Simulation summary

r2SCAN gives Zr substituting for W in NbWMo2 (F-43m) (1 in 8) a substitution energy E_sub of 0.45 eV.
r²SCAN+rVV10 gives a Si(Ga) center (site 1 of 3) in Ga5 In2 Sb7 (I-4m2) (1-in-10 replacement) (remark: doubtful) a substitution energy E_sub of 1.42 eV.
optB88-vdW gives an As(Se) center in Ag2 Ba1 Se2 Si1 Te2 (C2) (1-in-8 replacement) (remark: doubtful: it includes the strain energy of another functional's geometry) a substitution energy E_sub of 1.52 eV.
r²SCAN+rVV10 gives a Fe(Ru) center (site 2 of 2) in Mg3 O6 Ru1 (R-3) (1-in-4 replacement) (remark: doubtful: it includes the strain energy of another functional's geometry) a substitution energy E_sub of 0.00 eV.
MACE-MPA-0 (machine-learned potential) predicts that an Ag(Ir) center (next to 12 Ir) in Ir7 Mo1 (Fm-3m) (1-in-28 replacement) has a substitution energy E_sub of 1.44 eV.
MACE-MPA-0 (machine-learned potential) gives a C(N) center in Ce1 Li2 N2 (P-3m1) (1-in-12 replacement) a substitution energy E_sub of 3.36 eV.
SOGGA predicts that a P(C) center in C2 Hf4 N3 Ti1 (Immm) (1-in-6 replacement) (remark: doubtful: it includes the strain energy of another functional's geometry) has a substitution energy E_sub of 1.67 eV.
PBEsol gives Ag substituting for Ni in Fe2Co3Pt2Ni (C2) (1 in 4) a substitution energy E_sub of 1.14 eV.